Task: estimate the SevenNet-l3i5 (machine-learned potential) result for Sn2Sr6O (P-3m1, trigonal).
Answer: Voigt–Reuss–Hill shear modulus 5.88 GPa, VRH-averaged elastic modulus E 16.28 GPa, elastic stiffness constant C11 40.26 GPa, elastic stiffness constant C12 14.48 GPa, elastic stiffness constant C13 14.84 GPa and elastic stiffness constant C33 41.13 GPa

Q: What does DFT (PBEsol) give for NaSe (P63/mmc)?
A: The Voigt–Reuss–Hill shear modulus is 11.84 GPa, the VRH-averaged elastic modulus E is 30.70 GPa, the elastic stiffness constant C11 is 44.16 GPa, the elastic stiffness constant C12 is 24.99 GPa, the elastic stiffness constant C13 is 10.74 GPa and the elastic stiffness constant C33 is 45.92 GPa.

Q: What does PET-OMat-S (machine-learned potential) give for Sn2Rh4YCa (P-6m2, hexagonal)?
A: The Voigt–Reuss–Hill shear modulus is 36.43 GPa, the VRH-averaged elastic modulus E is 95.31 GPa, the elastic stiffness constant C11 is 166.3 GPa, the elastic stiffness constant C12 is 86.10 GPa, the elastic stiffness constant C13 is 49.46 GPa and the elastic stiffness constant C33 is 92.86 GPa.

Task: estimate the PET-OMat-S (machine-learned potential) result for NiTa5 (Cmmm, orthorhombic).
Answer: Voigt–Reuss–Hill shear modulus 47.50 GPa, VRH-averaged elastic modulus E 131.6 GPa, maximum zone-centre vibrational frequency of the computational cell 177.6 cm⁻¹, Hill-averaged Poisson ratio 0.385, speed of sound (longitudinal, polycrystalline) 4.032 km s⁻¹ and polycrystalline transverse sound velocity 1.743 km s⁻¹

Q: What does PET-OMat-S (machine-learned potential) give for AuRu2Ti3 (P4/mmm, tetragonal)?
A: The Voigt–Reuss–Hill shear modulus is 67.41 GPa, the VRH-averaged elastic modulus E is 179.0 GPa, the elastic stiffness constant C11 is 297.7 GPa, the elastic stiffness constant C12 is 105.7 GPa, the elastic stiffness constant C13 is 135.5 GPa and the elastic stiffness constant C33 is 219.1 GPa.

Task: estimate the DFT (PBEsol) result for CdNiF4 (Cmmm).
Answer: Voigt–Reuss–Hill shear modulus 26.61 GPa, VRH-averaged elastic modulus E 73.47 GPa, largest on-site spin moment 1.674 Bohr magnetons, Hill-averaged Poisson ratio 0.381, speed of sound (longitudinal, polycrystalline) 5.126 km s⁻¹ and polycrystalline transverse sound velocity 2.250 km s⁻¹

Q: What does r2SCAN meta-GGA give for Ca2H3Br (P-3m1, trigonal)?
A: The Voigt–Reuss–Hill shear modulus is 29.26 GPa, the VRH-averaged elastic modulus E is 72.15 GPa, the elastic stiffness constant C11 is 89.23 GPa, the elastic stiffness constant C12 is 35.09 GPa, the elastic stiffness constant C13 is 17.33 GPa and the elastic stiffness constant C33 is 88.97 GPa.

Task: estimate the MACE-MPA-0+D3(BJ) (machine-learned potential) result for NbTaY6O14 (C2, monoclinic).
Answer: Voigt–Reuss–Hill shear modulus 79.02 GPa, VRH-averaged elastic modulus E 200.0 GPa, maximum zone-centre vibrational frequency of the computational cell 834.1 cm⁻¹, E_mix (ref. Y3TaO7 and Y3NbO7, both C2221) -0.984 meV per atom, Hill-averaged Poisson ratio 0.266 and speed of sound (longitudinal, polycrystalline) 6.542 km s⁻¹

Q: What does PET-OMAD-S (machine-learned potential) give for Ag3Au2La4 (P-3m1, trigonal)?
A: The Voigt–Reuss–Hill shear modulus is 15.07 GPa, the VRH-averaged elastic modulus E is 41.96 GPa, the elastic stiffness constant C11 is 99.65 GPa, the elastic stiffness constant C12 is 72.36 GPa, the elastic stiffness constant C13 is 43.37 GPa and the elastic stiffness constant C33 is 80.65 GPa.

Task: estimate the r2SCAN meta-GGA result for MgRb2I4 (I4/mmm, tetragonal).
Answer: Voigt–Reuss–Hill shear modulus 5.92 GPa, VRH-averaged elastic modulus E 15.59 GPa, elastic stiffness constant C11 26.01 GPa, elastic stiffness constant C12 6.08 GPa, elastic stiffness constant C13 9.01 GPa and elastic stiffness constant C33 27.14 GPa

Q: What does PET-MAD-S 1.6 (machine-learned potential) give for Cu2PdTi2 (P4/nmm, tetragonal)?
A: The Voigt–Reuss–Hill shear modulus is 45.38 GPa, the VRH-averaged elastic modulus E is 122.7 GPa, the elastic stiffness constant C11 is 157.1 GPa, the elastic stiffness constant C12 is 141.4 GPa, the elastic stiffness constant C13 is 108.2 GPa and the elastic stiffness constant C33 is 213.7 GPa.

Q: What does MACE-MPA-0 (machine-learned potential) give for ScPd4Au5 (P-1)?
A: The Voigt–Reuss–Hill shear modulus is 42.95 GPa, the VRH-averaged elastic modulus E is 117.0 GPa, the Hill-averaged Poisson ratio is 0.363, the speed of sound (longitudinal, polycrystalline) is 3.749 km s⁻¹, the polycrystalline transverse sound velocity is 1.740 km s⁻¹ and the Debye characteristic temperature from elastic data is 226.7 K.